First-principles data

cubic Pd (palladium) (Fm-3m, #225) ([110] tensile deformation with full transverse and shear relaxation) was studied in RPBE (remark: not checked against measurements), where its engineering strain corresponding to the ideal tensile strength equals 10 %.

Within DFT (PBEsol), cubic CoSi2 (cobalt disilicide) (Fm-3m, #225) (fluorite lattice, pulled along [210], free to deform laterally and in shear) (remark: not checked against measurements; in r2SCAN an instability sets in before the peak) is found to have an engineering strain corresponding to the ideal tensile strength of 32.5 %.